Calculated properties

## (130)-oriented post-perovskite CaPtO₃ surface
r2SCAN+rVV10 results
ionization energy: 4.29 eV

## (112̄0)-oriented K₄H(OH)₃ surface [R3m]
r2SCAN results
ionization energy: 3.59 eV

## (110)-oriented HfTaN₃ surface [Pnma]
r2SCAN results
ionization energy: 6.05 eV

## Cu6NbO8 [I422], (112) surface
r2SCAN results
ionization energy: 5.55 eV

## (001)-oriented Cs₂Cu₃Au₃S₄ surface [P1̄]
r2SCAN+rVV10 results
ionization energy: 3.19 eV

## (121)-oriented YInS₃ surface [Pnma]
r2SCAN results
ionization energy: 6.25 eV

## In4AsP3 [I-42m], (102) surface
r2SCAN results
ionization energy: 5.32 eV

## (0001)-oriented 2H-molybdenum ditelluride surface
r2SCAN+D4 results
ionization energy: 5.00 eV
observed: ionisation energy 4.9 eV ((0001) face, photoemission)